Compound  Symmetry  Case  Functional  Remark  Result
AgCu2AsSe3S  Cm  -  MACE-MPA-0 (machine-learned potential)  without LO-TO splitting  maximum zone-center phonon frequency (no LO-TO splitting) 264 1/cm
AlInSi2O6  #149  -  r2SCAN+D3(BJ)  -  electron effective mass 0.57 m₀
GdPd2Si2  I4/mmm  -  HSE03  -  calculated band gap 0.00 eV
zirconium aluminum carbide Zr5Al3C  #193  -  PET-OMAD-S (machine-learned potential)  -  E_f -0.54 eV/atom
VNO2F6  #65  under 2 GPa  rev-vdW-DF2  -  V/N 11.5 A^3/atom
MgIn7La4Pt2Li2  #1  -0.5% isotropic strain within the (001) plane  PET-OMAD-S (machine-learned potential)  -  V/N 23.1 A^3/atom
copper mercury tin selenide Cu2HgSnSe4  #25  -  MACE-MPA-0 (machine-learned potential)  -  configurational energy (I-42m ordering taken as zero) 34.10 meV atom⁻¹
Mg2ZnAs2  Ibam  +3% uniaxial strain along [001]  r²SCAN  -  lattice constant a 6.466 angstrom; b 10.78 angstrom; unit-cell parameter c 5.696 angstrom; D_calc 4.414 g/cm^3; mean nearest-neighbour (NN) spacing 2.584 angstrom; shortest As–neighbor distance in the first coordination shell 2.535 angstrom